Relaxed structures from a DFT study of an O vacancy near the interface of amorphous Y2O3 on amorphous SiO2

They can include metastable forms and reference structures, such as a clean host or a free molecule. Learned potentials proposed many of the starting structures, and made any amorphous part.

A reaction's end (H2O129Si35Y40), relaxed in r2SCAN under constraints:
206
Lattice="11 0 0 0 11 0 0 0 24.2653" pbc="T T T"
Si 1.272 5.867 0.159
O 10.822 5.234 0.513
Y 9.155 6.708 0.482
Y 7.406 9.652 0.474
Si 4.363 0.871 0.564
O 10.493 2.287 0.555
O 7.052 7.549 0.64
O 1.288 7.411 0.696
O 5.768 0.27 1.023
O 2.435 5.165 1.047
O 8.809 0.278 1.052
O 5.587 4.565 1.222
Y 5.225 6.685 1.164
O 9.233 8.595 1.523
O 3.362 1.563 1.669
O 7.999 3.069 1.695
O 3.883 8.353 1.691
O 0.886 0.031 1.849
Y 3.813 3.724 2.069
Y 10.131 3.945 2.309
O 8.704 5.843 2.404
O 6.902 9.647 2.599
Y 7.2 1.075 2.669
Y 2.15 7.019 2.795
Y 10.252 10.018 2.853
O 5.59 2.647 3.115
Y 6.972 4.41 3.22
Y 7.718 7.754 3.192
O 5.957 6.456 3.307
Y 1.948 1.079 3.411
O 0.497 2.803 3.57
O 3.394 5.174 3.649
Y 4.886 9.41 3.636
O 0.551 5.691 3.744
O 0.792 8.544 3.708
O 8.911 0.507 3.998
O 8.811 3.748 4.397
O 3.444 7.891 4.449
O 3.404 10.745 4.399
O 6.12 0.33 4.509
O 9.107 8.783 4.53
O 2.956 2.507 4.886
Y 10.479 7.154 4.941
Y 1.715 4.318 5.017
O 0.727 0.256 5.061
Y 10.029 1.993 5.19
Y 5.07 2.117 5.185
Y 4.627 6.174 5.199
O 6.375 8.415 5.255
O 6.012 4.263 5.395
Y 2.041 9.339 5.356
Y 7.661 10.286 5.488
O 9.187 6.191 6.386
O 0.526 3.162 6.501
Y 7.958 4.385 6.502
O 2.979 5.46 6.536
O 0.657 7.943 6.638
Y 1.983 1.376 6.744
O 8.244 2.087 6.668
O 4.241 1.448 7.188
H 10.82 1.044 7.308
O 4.187 8.165 7.373
Y 6.409 7.987 7.47
O 2.153 10.288 7.477
O 6.584 10.45 7.528
O 6.66 5.855 7.939
Y 2.342 7.002 7.966
Y 10.997 9.713 8.071
O 8.873 8.799 8.311
Y 9.932 6.571 8.384
Y 4.314 10.274 8.36
Y 7.558 1.234 8.521
Y 10.845 3.077 8.629
O 9.024 4.446 8.619
O 0.816 5.293 8.714
Y 4.191 2.886 8.799
O 2.043 2.145 8.972
O 0.522 8.056 9.22
O 9.585 1.379 9.401
O 6.381 2.936 9.423
O 5.838 8.678 9.546
Y 7.202 4.953 9.818
O 4.524 1.071 9.918
H 0.694 10.511 10.127
O 2.745 6.978 10.274
Y 7.796 9.056 10.289
O 8.59 6.837 10.352
O 3.131 9.722 10.359
O 7.528 0.183 10.638
O 3.575 4.092 10.636
Y 1.595 5.163 10.676
Y 2.527 0.79 10.817
O 0.131 3.453 10.946
O 5.476 5.913 11.102
Y 1.306 8.552 11.109
Y 4.548 8.008 11.171
Y 9.546 0.832 11.378
O 10.968 6.494 11.519
Y 5.973 1.607 11.555
O 9.863 9.494 11.582
Si 9.382 6.399 11.712
Si 4.583 4.728 11.777
O 8.726 4.917 11.956
O 8.066 2.37 12.134
O 0.797 1.377 12.292
Si 0.45 2.939 12.446
O 5.509 3.58 12.351
O 6.353 8.985 12.395
O 3.985 0.911 12.595
O 3.015 8.406 12.834
O 3.549 5.501 12.87
O 8.915 7.409 12.92
Si 8.65 3.611 12.955
O 1.583 3.972 13.019
Si 9.554 8.901 13.059
O 10.144 3.134 13.389
Si 6.844 9.736 13.731
O 8.491 9.957 13.697
O 6.145 0.256 13.805
Si 2.289 5.197 13.842
O 10.99 8.749 13.805
Si 4.492 0.474 14.045
O 1.214 6.417 14.002
O 7.868 4.061 14.262
Si 3.425 8.598 14.371
O 4.014 10.066 14.627
Si 0.792 7.756 14.836
O 4.498 7.493 14.91
O 6.617 8.947 15.132
O 4.08 1.552 15.176
O 6.875 6.336 15.196
O 2.12 8.493 15.328
O 2.658 4.806 15.352
Si 7.354 4.847 15.557
Si 5.941 7.567 15.654
O 0.058 4.273 15.954
O 6.096 4.034 16.14
O 10.899 7.514 16.146
Si 1.617 4.186 16.429
O 1.944 2.618 16.469
Si 3.319 1.793 16.584
O 8.577 4.869 16.633
O 9.361 2.342 16.827
Si 9.825 3.885 16.944
O 2.839 0.444 17.32
O 6.853 1.741 17.306
O 5.811 7.516 17.284
Si 5.887 3.065 17.403
O 4.334 2.678 17.472
Si 10.557 7.904 17.679
O 9.067 8.517 17.68
O 1.727 4.995 17.831
Si 8.377 1.604 17.888
O 4.17 9.364 17.96
O 8.936 0.115 18.117
O 6.787 9.767 18.105
Si 5.584 8.717 18.356
O 0.539 8.954 18.428
O 10.386 4.048 18.465
O 10.633 6.566 18.547
Si 8.331 9.681 18.519
Si 3.446 10.663 18.584
O 6.306 3.872 18.744
Si 0.447 5.208 18.835
O 4.517 0.658 19.272
O 8.379 2.357 19.325
O 2.399 10.168 19.706
Si 1.117 9.214 19.93
Si 7.173 3.228 19.958
O 5.613 8.448 19.954
O 8.473 9.331 20.104
O 0.94 5.225 20.354
Si 5.013 1.136 20.731
O 1.415 7.814 20.706
O 6.195 2.236 20.766
O 0.052 10.043 20.835
O 7.755 4.388 20.892
O 3.345 6.055 21.041
Si 1.763 6.307 21.238
O 8.425 6.93 21.313
Si 5.458 9.195 21.419
O 5.621 10.814 21.397
O 3.767 1.825 21.485
Si 8.304 8.531 21.483
O 5.934 6.143 21.653
Si 7.479 5.69 21.811
Si 4.441 5.818 22.213
O 4.158 8.781 22.16
O 6.898 8.88 22.233
Si 10.722 10.036 22.429
O 4.507 4.199 22.5
O 9.428 8.991 22.601
Si 3.724 2.799 22.787
O 1.374 6.065 22.78
O 10.267 0.478 23.038
O 8.104 1.879 23.343
O 7.851 5.298 23.327
O 1.044 9.752 23.253
O 2.305 2.782 23.456
O 4.09 6.608 23.552
O 4.838 2.172 23.876
Y 2.9 8.707 23.932
O 3.384 10.891 24.037
Y 6.881 3.423 24.104
Y 1.297 0.951 24.241
Si 9.341 1.354 24.189

A reaction's end (H2O129Si35Y40), relaxed in r2SCAN under constraints:
206
Lattice="11 0 0 0 11 0 0 0 24.2653" pbc="T T T"
Si 1.211 5.837 0.147
Si 4.286 0.897 0.545
O 10.742 5.238 0.513
Y 9.054 6.7 0.524
Y 7.274 9.637 0.453
O 10.432 2.252 0.579
O 1.242 7.379 0.683
O 6.935 7.518 0.685
O 5.727 0.339 0.936
O 8.692 0.272 1.018
O 2.344 5.109 1.068
Y 5.103 6.666 1.213
O 5.503 4.557 1.268
O 9.088 8.623 1.475
O 3.309 1.535 1.71
O 7.962 3.117 1.736
O 3.771 8.351 1.749
O 0.815 10.963 1.84
Y 3.751 3.699 2.176
Y 10.122 3.958 2.32
O 8.699 5.92 2.521
Y 7.084 1.072 2.635
O 6.702 9.667 2.574
Y 2.048 6.949 2.801
Y 10.118 9.987 2.811
O 5.574 2.677 3.15
Y 7.549 7.803 3.196
Y 6.953 4.441 3.273
O 5.866 6.422 3.345
Y 1.843 1.015 3.381
O 0.428 2.724 3.563
O 0.581 8.413 3.63
O 3.31 5.18 3.706
O 0.488 5.542 3.743
Y 4.723 9.434 3.752
O 8.801 0.526 3.926
O 5.975 0.335 4.497
O 8.825 3.841 4.48
O 3.288 7.864 4.497
O 8.993 8.794 4.492
O 3.156 10.704 4.582
O 2.962 2.504 4.73
Y 10.241 6.978 4.814
O 0.506 0.202 5.147
Y 9.934 1.991 5.113
Y 1.708 4.275 5.095
Y 5.07 2.184 5.22
O 6.275 8.428 5.229
Y 4.573 6.212 5.266
Y 1.733 9.165 5.339
O 5.991 4.276 5.441
Y 7.576 10.32 5.457
O 8.876 6.347 6.411
Y 2.094 1.14 6.536
O 0.564 2.834 6.549
O 0.582 7.505 6.5
O 8.194 1.911 6.569
Y 7.916 4.388 6.592
O 3.016 5.335 6.589
O 4.15 1.505 7.177
O 4.312 8.001 7.372
O 2.112 10.041 7.371
Y 6.529 7.894 7.474
O 6.513 10.437 7.468
Y 2.356 7.001 7.937
O 6.621 5.755 8.05
Y 10.053 6.664 8.274
Y 4.342 10.165 8.338
O 8.922 8.961 8.37
Y 10.986 10.034 8.377
Y 7.59 1.105 8.473
O 9.112 4.388 8.549
H 1.359 1.061 8.611
Y 0.025 3.111 8.682
O 0.845 5.313 8.673
Y 4.294 3.007 8.809
O 9.804 1.067 9.132
O 0.572 8.17 9.138
O 6.53 2.869 9.394
O 5.939 8.682 9.508
O 2.226 2.888 9.615
O 4.548 1.114 9.854
Y 7.324 4.905 9.879
O 2.812 6.949 10.23
O 8.752 6.814 10.255
O 3.231 9.707 10.275
H 0.869 10.47 10.324
Y 7.868 9.023 10.358
O 4.059 4.458 10.486
O 7.618 0.211 10.6
Y 1.844 4.962 10.565
Y 2.542 0.855 10.749
O 10.941 3.446 10.966
Y 4.637 8.04 11.143
Y 1.418 8.443 11.085
Y 9.633 0.897 11.266
O 5.815 6.116 11.376
Y 6.041 1.64 11.495
O 0.122 6.443 11.458
Si 9.534 6.395 11.633
O 9.905 9.604 11.554
Si 4.854 4.889 11.834
O 8.8 4.965 11.966
O 8.182 2.407 12.084
O 0.816 1.43 12.267
O 5.687 3.629 12.329
Si 0.437 2.986 12.432
O 6.407 9.06 12.379
O 4.056 0.943 12.542
O 9.018 7.465 12.781
O 3.095 8.396 12.799
O 1.642 4.023 12.874
O 3.663 5.493 12.878
Si 8.72 3.648 12.952
Si 9.629 8.954 13.014
O 10.205 3.211 13.465
O 0.073 8.768 13.736
Si 6.9 9.772 13.736
O 8.552 9.951 13.715
O 6.207 0.295 13.81
Si 2.351 5.207 13.781
Si 4.544 0.5 13.999
O 1.29 6.435 13.982
O 7.883 4.065 14.24
Si 3.486 8.61 14.338
O 4.077 10.08 14.565
Si 0.851 7.784 14.794
O 4.541 7.505 14.906
O 4.082 1.555 15.136
O 6.655 8.962 15.125
O 6.912 6.344 15.2
O 2.663 4.744 15.285
O 2.174 8.526 15.29
Si 7.371 4.843 15.539
Si 5.981 7.581 15.65
O 0.062 4.265 15.937
O 6.106 4.034 16.12
O 10.926 7.577 16.091
Si 1.625 4.165 16.386
Si 3.324 1.778 16.549
O 1.942 2.595 16.45
O 8.585 4.851 16.626
O 9.372 2.326 16.839
Si 9.836 3.871 16.932
O 2.849 0.424 17.284
O 6.858 1.744 17.301
O 5.832 7.524 17.282
O 4.337 2.664 17.439
Si 5.887 3.065 17.382
Si 10.558 7.924 17.629
O 9.06 8.525 17.641
O 1.749 4.989 17.783
Si 8.375 1.608 17.9
O 4.158 9.346 17.961
O 8.926 0.116 18.143
O 6.774 9.771 18.12
O 10.406 4.047 18.448
Si 5.575 8.714 18.361
O 0.512 8.973 18.418
O 10.654 6.567 18.465
Si 8.325 9.672 18.508
Si 3.429 10.652 18.565
O 6.284 3.872 18.732
Si 0.467 5.215 18.782
O 4.489 0.653 19.262
O 8.361 2.373 19.332
O 2.378 10.164 19.69
Si 1.076 9.236 19.922
Si 7.135 3.228 19.956
O 5.583 8.449 19.966
O 8.466 9.283 20.084
O 0.939 5.248 20.307
Si 4.971 1.135 20.723
O 1.335 7.841 20.727
O 6.155 2.23 20.752
O 0.022 10.089 20.819
O 7.682 4.384 20.916
O 3.301 6.139 21.046
Si 1.71 6.329 21.233
O 8.369 6.905 21.33
Si 5.433 9.197 21.43
O 5.575 10.816 21.402
O 3.722 1.823 21.472
Si 8.281 8.509 21.473
O 5.872 6.152 21.707
Si 7.414 5.68 21.84
Si 4.364 5.843 22.232
O 4.164 8.777 22.225
O 6.886 8.894 22.232
Si 10.675 10.037 22.409
O 4.377 4.219 22.471
O 9.419 8.959 22.571
Si 3.62 2.81 22.762
O 1.311 6.02 22.765
O 10.188 0.465 23.034
O 0.995 9.761 23.241
O 8.058 1.941 23.343
O 2.186 2.747 23.399
O 7.785 5.292 23.36
O 3.994 6.601 23.588
O 4.719 2.224 23.884
Y 2.838 8.71 23.959
O 3.31 10.902 24.04
Y 6.801 3.432 24.146
Y 1.214 0.934 24.223
Si 9.267 1.351 24.183

A reaction's end (H2O129Si35Y40), relaxed in r2SCAN:
206
Lattice="11 0 0 0 11 0 0 0 24.2653" pbc="T T T"
Y 1.216 0.956 0
Si 1.235 5.862 0.179
O 10.402 2.278 0.537
O 10.774 5.249 0.53
Y 9.063 6.683 0.456
Y 7.297 9.63 0.458
Si 4.271 0.874 0.607
O 6.955 7.523 0.642
O 1.266 7.412 0.693
O 5.68 0.269 1.042
O 8.715 0.262 0.992
O 2.396 5.159 1.069
O 5.503 4.554 1.244
Y 5.127 6.666 1.179
O 9.144 8.581 1.462
O 3.275 1.559 1.727
O 7.925 3.072 1.677
O 3.816 8.366 1.702
O 0.801 0.066 1.897
Y 3.745 3.72 2.142
Y 10.057 3.945 2.283
O 8.636 5.842 2.389
Y 7.135 1.085 2.633
O 6.824 9.639 2.583
Y 2.088 7.058 2.819
Y 10.15 9.985 2.784
O 5.541 2.659 3.134
Y 6.92 4.42 3.233
Y 7.623 7.748 3.176
O 5.875 6.447 3.318
Y 1.858 1.069 3.474
O 0.463 2.83 3.559
O 3.312 5.2 3.693
O 0.733 8.601 3.726
Y 4.809 9.447 3.671
O 0.511 5.715 3.763
O 8.874 0.506 3.91
O 8.75 3.74 4.343
O 6.045 0.333 4.463
O 3.367 7.924 4.481
O 9.029 8.786 4.479
O 3.299 10.768 4.502
O 2.933 2.545 4.888
Y 10.399 7.166 4.926
Y 1.656 4.347 5.049
Y 9.938 2.034 5.098
Y 5.065 2.134 5.205
Y 4.569 6.211 5.219
O 6.299 8.443 5.23
O 0.602 0.326 5.281
O 5.951 4.29 5.418
Y 1.949 9.34 5.438
Y 7.619 10.327 5.442
O 9.191 6.047 6.309
O 8.158 1.94 6.462
O 0.459 3.017 6.54
Y 7.84 4.351 6.606
O 2.907 5.508 6.562
O 0.553 7.925 6.649
Y 2.05 1.414 6.767
O 4.232 1.47 7.203
O 4.109 8.273 7.402
Y 6.429 8.07 7.469
O 2.036 10.362 7.546
O 6.523 10.532 7.453
O 6.748 5.98 7.962
Y 2.274 7.097 7.987
O 8.679 8.677 8.056
Y 10.828 9.881 8.108
Y 9.856 6.662 8.284
Y 7.553 1.261 8.393
Y 4.317 10.331 8.356
Y 10.927 3.296 8.649
O 9.057 4.496 8.643
Y 4.276 2.971 8.786
O 6.492 3.168 8.778
O 0.811 5.42 8.754
O 9.851 1.327 8.872
O 2.095 2.194 8.965
O 0.417 8.219 9.22
O 5.864 8.842 9.53
H 9.62 10.141 9.713
Y 7.216 4.98 9.837
O 4.694 1.225 9.971
Y 7.894 9.124 10.238
H 0.732 10.752 10.222
O 8.631 6.914 10.324
O 2.704 7.118 10.283
O 3.149 9.874 10.374
O 7.624 0.299 10.505
O 3.555 4.242 10.563
Y 1.583 5.31 10.734
Y 2.613 0.93 10.842
O 0.152 3.516 10.933
Y 9.816 0.739 10.976
O 5.459 6.09 11.041
Y 4.556 8.166 11.144
Y 1.263 8.694 11.102
Si 4.651 4.817 11.643
O 10.978 6.611 11.595
Y 6.137 1.495 11.663
Si 9.384 6.487 11.707
O 5.757 3.661 11.806
O 10.068 9.568 11.833
O 8.743 4.987 11.912
O 8.271 2.372 11.965
O 0.829 1.454 12.271
Si 0.463 3.005 12.443
O 6.345 9.155 12.382
O 4.073 0.999 12.65
O 3.001 8.45 12.828
Si 8.707 3.63 12.855
O 3.742 5.371 12.949
O 8.849 7.48 12.896
O 1.657 4.008 12.97
Si 9.568 8.918 13.212
O 10.2 3.31 13.409
Si 6.848 9.756 13.791
O 8.477 9.949 13.826
O 6.175 0.298 13.923
Si 2.419 5.146 13.869
O 1.382 6.399 14.043
Si 4.51 0.502 14.107
O 7.768 3.988 14.106
O 10.889 8.627 14.087
Si 3.414 8.612 14.368
O 4.034 10.07 14.62
O 4.458 7.466 14.889
Si 0.858 7.664 14.946
O 6.576 8.882 15.13
O 4.042 1.554 15.236
O 6.804 6.249 15.152
O 2.712 4.699 15.383
Si 7.33 4.758 15.447
O 2.139 8.525 15.362
Si 5.902 7.497 15.634
O 0.091 4.211 15.932
O 6.11 3.91 16.071
O 0.085 7.275 16.299
Si 1.626 4.169 16.469
O 8.591 4.797 16.476
O 1.949 2.609 16.626
Si 3.318 1.774 16.67
O 9.374 2.29 16.823
Si 9.83 3.838 16.886
O 6.876 1.668 17.317
O 5.787 7.444 17.269
O 2.833 0.407 17.366
Si 5.929 3.005 17.386
O 4.376 2.634 17.533
O 9.133 8.488 17.595
Si 10.598 7.828 17.736
O 1.671 5.038 17.841
Si 8.404 1.548 17.893
O 4.19 9.33 17.931
O 8.962 0.059 18.112
O 6.822 9.676 18.059
Si 5.593 8.664 18.333
O 10.335 4.051 18.423
O 0.569 8.902 18.463
Si 8.367 9.611 18.47
Si 3.46 10.6 18.603
O 6.402 3.859 18.68
O 10.559 6.558 18.704
Si 0.393 5.188 18.863
O 4.528 0.595 19.29
O 8.402 2.29 19.337
O 2.441 10.081 19.739
Si 7.203 3.199 19.932
O 5.604 8.443 19.943
Si 1.129 9.169 19.966
O 8.505 9.231 20.05
O 0.917 5.154 20.375
Si 5.023 1.116 20.733
O 6.168 2.25 20.719
O 1.381 7.772 20.764
O 0.075 10.042 20.841
O 7.77 4.359 20.875
O 3.311 6.02 21.036
Si 1.728 6.25 21.258
O 8.415 6.878 21.326
Si 5.472 9.194 21.409
O 5.671 10.813 21.404
O 3.772 1.784 21.499
Si 8.315 8.482 21.455
O 5.903 6.089 21.618
Si 7.45 5.646 21.797
Si 4.413 5.786 22.203
O 4.18 8.811 22.184
O 6.912 8.849 22.204
Si 10.695 10.031 22.423
O 4.463 4.17 22.511
O 9.435 8.953 22.564
Si 3.667 2.771 22.788
O 1.348 6.007 22.799
O 10.202 0.471 23.01
O 8.028 1.9 23.306
O 7.784 5.264 23.323
O 0.995 9.767 23.289
O 2.228 2.747 23.411
O 4.062 6.601 23.528
O 4.746 2.171 23.922
Y 2.865 8.71 23.921
Si 9.258 1.349 24.145
Y 6.785 3.418 24.109
O 3.297 10.896 24.076

A reaction's end (H2O129Si35Y40), relaxed in r2SCAN under constraints:
206
Lattice="11 0 0 0 11 0 0 0 24.2653" pbc="T T T"
Si 1.209 5.92 0.143
O 10.326 2.308 0.445
Y 9.031 6.705 0.356
O 10.752 5.286 0.472
Y 7.261 9.642 0.474
Si 4.199 0.879 0.636
O 6.916 7.555 0.636
O 1.233 7.462 0.682
O 8.684 0.273 0.988
O 2.376 5.202 1
Y 5.082 6.675 1.135
O 5.539 0.196 1.191
O 5.452 4.559 1.194
O 9.137 8.579 1.408
O 7.877 3.05 1.641
O 3.809 8.414 1.624
O 3.186 1.634 1.683
O 0.723 0.157 1.879
Y 3.681 3.779 2.118
Y 9.974 3.943 2.173
O 8.564 5.792 2.233
Y 7.126 1.107 2.643
O 6.913 9.655 2.639
Y 10.108 10.013 2.743
Y 2.052 7.18 2.813
O 5.493 2.674 3.08
Y 7.661 7.688 3.125
Y 6.858 4.431 3.178
O 5.864 6.468 3.25
Y 1.802 1.163 3.456
O 0.422 2.945 3.497
Y 4.79 9.542 3.487
O 3.28 5.313 3.62
O 0.484 5.922 3.825
O 0.768 8.775 3.758
O 8.863 0.53 3.953
O 8.708 3.803 4.298
O 3.353 10.892 4.339
O 3.41 8.065 4.399
O 9.043 8.778 4.415
O 6.059 0.384 4.47
O 2.906 2.656 4.87
Y 1.616 4.484 4.997
Y 9.928 2.111 5.081
Y 10.505 7.378 5.084
Y 5.028 2.188 5.155
Y 4.57 6.343 5.168
O 0.707 0.502 5.327
O 6.32 8.337 5.252
O 5.954 4.336 5.361
Y 2.058 9.514 5.436
Y 7.558 10.197 5.361
O 2.825 5.707 6.413
O 9.159 6.296 6.393
O 0.389 3.142 6.456
Y 7.901 4.518 6.5
O 8.383 2.297 6.711
O 0.682 8.223 6.735
Y 2.109 1.691 6.784
O 4.309 1.587 7.197
O 4.125 8.278 7.373
O 6.559 10.518 7.396
Y 6.444 7.998 7.527
O 2.252 10.575 7.507
O 6.577 5.831 7.993
Y 2.281 7.123 7.973
O 8.551 8.661 8.342
Y 7.662 1.147 8.39
Y 9.863 6.778 8.433
Y 0.335 10.134 8.423
Y 4.352 10.325 8.382
Y 10.777 3.305 8.515
O 9 4.559 8.623
O 0.695 5.463 8.595
O 2.152 3.058 8.7
O 9.886 0.948 8.861
Y 4.332 2.918 8.9
O 0.47 8.238 9.315
O 6.557 2.825 9.471
O 5.804 8.786 9.557
H 1.108 0.855 9.683
Y 7.234 4.936 9.881
O 4.459 1.061 9.993
O 2.758 6.831 10.292
O 3.118 9.586 10.306
Y 1.744 4.872 10.38
O 8.602 6.831 10.425
Y 7.788 9.062 10.367
O 7.751 0.252 10.471
O 3.8 4.106 10.728
O 0.088 3.268 10.883
H 0.705 10.277 10.891
Y 9.985 0.775 11.062
Y 4.565 8.001 11.147
Y 2.675 0.503 11.183
O 5.593 6.001 11.165
Y 1.301 8.244 11.265
O 0.027 6.279 11.422
Y 6.227 1.599 11.498
O 9.687 9.484 11.629
Si 9.45 6.293 11.712
Si 4.792 4.757 11.851
O 8.725 4.834 11.921
O 8.397 2.205 12.133
O 5.854 3.63 12.241
O 0.903 1.429 12.441
Si 0.514 2.984 12.439
O 6.463 9.041 12.455
O 4.307 0.877 12.69
O 1.706 4.065 12.797
O 3.134 8.488 12.849
Si 8.772 3.537 12.944
O 3.812 5.427 13.026
O 9.088 7.274 12.98
Si 9.591 8.823 13.091
O 10.308 3.362 13.441
O 0.132 8.714 13.649
Si 2.403 5.189 13.776
O 1.391 6.473 13.904
Si 6.966 9.654 13.868
O 6.371 0.199 14.039
O 8.607 9.75 13.962
Si 4.736 0.449 14.17
O 7.907 3.922 14.231
Si 3.506 8.622 14.409
O 4.149 10.056 14.703
Si 0.885 7.772 14.766
O 4.473 7.436 14.961
O 4.224 1.538 15.247
O 6.814 6.19 15.17
O 6.627 8.801 15.204
O 2.598 4.731 15.3
O 2.159 8.561 15.312
Si 7.348 4.713 15.504
Si 5.926 7.432 15.686
O 0.038 4.189 15.973
O 10.932 7.529 16.035
O 6.097 3.876 16.076
O 1.975 2.537 16.415
Si 1.602 4.096 16.399
Si 3.363 1.751 16.603
O 8.55 4.786 16.604
O 9.336 2.267 16.842
Si 9.795 3.812 16.948
O 2.873 0.385 17.297
O 6.827 1.635 17.333
O 5.787 7.377 17.319
Si 5.893 2.985 17.393
O 4.329 2.645 17.542
Si 10.568 7.864 17.583
O 9.058 8.427 17.606
O 1.73 4.864 17.827
Si 8.36 1.507 17.891
O 4.147 9.268 17.951
O 8.922 0.016 18.083
O 6.767 9.658 18.058
Si 5.562 8.62 18.345
O 10.681 6.509 18.413
O 0.503 8.928 18.376
O 10.339 4.003 18.473
Si 8.314 9.578 18.457
Si 3.444 10.586 18.563
O 6.382 3.837 18.682
Si 0.436 5.143 18.795
O 4.517 0.56 19.274
O 8.37 2.236 19.343
O 2.362 10.132 19.667
Si 7.185 3.169 19.926
Si 1.07 9.194 19.88
O 5.591 8.408 19.953
O 8.451 9.229 20.044
O 0.872 5.215 20.332
Si 5.01 1.09 20.715
O 6.134 2.244 20.718
O 1.378 7.801 20.666
O 0.013 10.033 20.787
O 7.777 4.324 20.861
O 3.28 5.992 21.003
Si 1.706 6.294 21.208
O 8.387 6.86 21.29
Si 8.278 8.464 21.439
Si 5.457 9.187 21.399
O 5.691 10.8 21.383
O 3.753 1.742 21.486
O 5.873 6.043 21.544
Si 7.421 5.623 21.75
O 4.136 8.848 22.144
Si 4.392 5.754 22.159
O 6.882 8.816 22.211
Si 10.651 10.028 22.374
O 4.456 4.139 22.5
O 9.415 8.921 22.535
Si 3.661 2.734 22.77
O 1.318 6.118 22.76
O 10.129 0.457 22.969
O 0.959 9.793 23.236
O 7.922 1.843 23.291
O 7.733 5.266 23.288
O 2.216 2.744 23.38
O 4.064 6.605 23.463
O 4.743 2.113 23.904
Y 2.826 8.729 23.861
Si 9.191 1.337 24.099
Y 6.732 3.423 24.074
O 3.234 10.904 24.089
Y 1.164 0.979 24.229
